Computed values

Si0.5Ge0.5(100)(2×1) with one H per dimer atom, etch step (*Ge)(*GeH)(*Si)SiH + HCl(g) → (*Ge)(*GeH)(*Si)SiCl + H2(g) (HCl replacing H), reactant-state bonds at one Si centre: r(Si–H) = 1.49 Å, r(Si–Si) = 2.36 Å, r(Si–Ge) = 2.40/2.45 Å, cell area = 1.22 nm²
functional: rev-vdW-DF2//r2SCAN+rVV10
remark: r2SCAN+rVV10 missed its lab check on barriers; one random arrangement of the alloy
reaction barrier with respect to the adsorbed reactant: 1.13 eV
saddle-point energy relative to the separated reactants: 0.98 eV
reverse activation energy from the adsorbed products: 1.88 eV
overall barrier including desorption (largest rise from any state to a later one): 1.13 eV

Mg + Sb system (two neutral atoms in free space), lowest state found, E(AB) − E(A) − E(B)
functional: scalar-relativistic CCSD(T)
remark: not checked against measurements
interaction energy at a separation of 0.6 Å: 680.2 eV
interaction energy at a separation of 0.7 Å: 424.6 eV
interaction energy at a separation of 0.8 Å: 268.3 eV
interaction energy at a separation of 0.9 Å: 167.2 eV
interaction energy at a separation of 1 Å: 106.0 eV
interaction energy at a separation of 1.1 Å: 69.20 eV

amorphous HfO2 surface with an OH density of 6.7 nm⁻², reaction [C6H6N]* + Ru(tmm)(CO)3 → [C6H6N]Ru(tmm)(CO)2* + CO (Ru(tmm)(CO)3 = tricarbonyl(trimethylenemethane)ruthenium) at a full inhibitor layer of aniline (bound by aniline + OH* → C6H6N* + H2O; 4.2 per nm²), surface cell area 1.19 nm², p = 10 Pa
functional: transition-state theory on HSE06-D3(BJ)//r2SCAN+rVV10
remark: not checked against measurements; from a constrained structure, not a true saddle; one patch of a glass that a learned potential made; the final products' energy is unknown; with estimated vibrations
log10(net TOF / s⁻¹) at 150 °C, without competing reactions: -49.6
log10(net TOF / s⁻¹) at 250 °C, without competing reactions: -40.2
log10(net TOF / s⁻¹) at 350 °C, without competing reactions: -33.8

gallium mononitride, Ca_{Ga}–v_{N} center, total spin moment of 1 μB in the +1 charge state and 0 μB in the 0 charge state
functional: DD-r2SCAN
remark: such barriers missed their lab check, and real ones can be far lower
classical barrier for electron capture at charge state +1 (configuration-coordinate diagram): 0.63 eV
ΔE_b for e⁻ capture (Marcus), initial charge state +1: 0.64 eV
Marcus barrier for hole capture in charge state 0: 0.02 eV

Co_6 on α-cristobalite SiO2(101) with 4.9 F/nm², lowest-lying isomer found, unreacted with the support
functional: rev-vdW-DF2
remark: the same calculation in r2SCAN+rVV10 missed its lab check; rests on an intact structure that is metastable against reacting with the surface; a cluster changed between flat and heaped in this method
adatom detachment energy (one atom, final state an isolated adatom): 4.12 eV
energy to split into supported clusters of 4 and 2 atoms: 4.64 eV
energy to split into supported clusters of 3 and 3 atoms: 4.71 eV

InAs (F-43m) with Si replacing 3.7% of the As atoms (6.6×10²⁰ cm⁻³), periodic dopants (q = 0), undoped r2SCAN+rVV10 cell
functional: r2SCAN
remark: not checked against measurements
mean normal strain (ε_xx + ε_yy + ε_zz)/3 on freeing the cell: -0.036 %
lattice strain Δa/a_0 normalised by the number of dopant atoms per unit volume: -0.55 Å3
computed strain-induced band-gap shift (dopant lattice strain only): 0.006 eV

OsSi (space group Pm-3m), interstitial Os
functional: r2SCAN
remark: a host atom left its site as it relaxed
point-defect relaxation volume from a 216-site supercell calculation: 31.3 Å3
distance from the point-defect atom to the closest silicon atom: 2.19 Å
Q_Bader(Os), defect atom: -1.44 e

surface reaction PH3_ads → PH2_ads + H_ads on NiAl(110), Al/Ni termination
functional: harmonic transition-state theory on rev-vdW-DF2
remark: this method missed its lab check on barriers
log10(k_f/s⁻¹) at 200 °C: 10.1
log10(k_f/s⁻¹) at 300 °C: 10.5
log10(k_f/s⁻¹) at 400 °C: 10.7
log10 of the reverse reaction rate per site in s⁻¹ at unit coverages and 300 °C: 7.9
log10 of the reactive sticking coefficient at 300 °C: 0.0

unsupported (100) thin film of β-phase (C2/m) Ga2O3 with a thickness of 4 cation layers, hkl relative to a 12.2 Å × 3.0 Å × 5.8 Å cell, unpassivated
functional: r2SCAN+rVV10
remark: not checked against measurements
mean cation–O bond length for 3-coordinate O at the surface: 1.95 Å
avg. Bader charge of surface O (CN = 3): -1.27 e

electron-induced dipolar dissociation of gaseous HfF(OH)3 into F⁻ and Hf(OH)3⁺
functional: ωB97M-V//ωB97X-D3(BJ)
remark: not checked against measurements
minimum energy thermochemically required for the reaction at 0 K: 9.99 eV

iridium (space group No. 225), substitutional-interstitial Cu-C pair (Cu on the Ir site), 3.36 Å pair in a 108-site cell, 3 host atoms common to both first shells, C–Ir coordination number 6
functional: PBEsol on rescaled r2SCAN geometries
remark: not checked against measurements
E_b (positive if bound): 0.234 eV

amorphous phase of In-Ga-Zn-O with 1:3:2 cation stoichiometry, Zn atom (bonded to 4 O; 3.38 Å from the defect) at interstitial H (charge -1; as a hydroxyl; nearest metals Ga at 2.4 Å, In at 2.7 Å, In at 2.8 Å, Ga at 3.1 Å and Zn at 3.4 Å)
functional: r2SCAN
remark: not checked against measurements; a learned potential made the glass; metals trap two of the electrons, and in HSE06 such forms are almost never as stable as charge +1; without the cell's charged background, about 0.2 eV higher per unit of positive charge; with the core hole its sign may differ
Zn 1s binding energy shift in the initial-state approximation, relative to the Zn mean in the pristine film: 0.17 eV
initial-state ΔBE(Zn 1s) vs. the same atom without the defect: 0.15 eV

gas-phase dissociation guan⁺ (rearranged) → (CH3)2NC(N)NCH(CH3)2 + iPr⁺, parent molecule: the neutral radical of the N,N'-diisopropyl-2-dimethylamidoguanidinato ligand
functional: ωB97M-V//ωB97X-D3(BJ)
remark: not checked against measurements
dissociation energy at 0 K: 4.90 eV

Ag-substituted W(100) (one host atom replaced in the top layer)
functional: RPBE on rescaled rev-vdW-DF2 geometries
remark: the same calculation in rev-vdW-DF2 missed its lab check on pure metals
substitution energy E_sub (Ag on the W site, elemental solid reference states): -0.49 eV
seg. energy (ref. like site at depth 4.6 Å, negative favors this site): -3.15 eV

F + Bi system (two neutral atoms in free space), lowest electronic state found, unrestricted calculation
functional: scalar-relativistic r2SCAN
expectation value of S² at a separation of 0.6 Å: 0.00
expectation value of S² at a separation of 0.7 Å: 0.00
expectation value of S² at a separation of 0.8 Å: 0.00
expectation value of S² at a separation of 0.9 Å: 2.01
expectation value of S² at a separation of 1 Å: 2.01
expectation value of S² at a separation of 1.1 Å: 2.01

the gas-phase dissociative electron attachment e⁻ + SO2 → SO + O⁻
functional: B2GP-PLYP-D3(BJ)//ωB97X-D3(BJ)
remark: not checked against measurements
minimum energy thermochemically required for the reaction at 0 K: 4.00 eV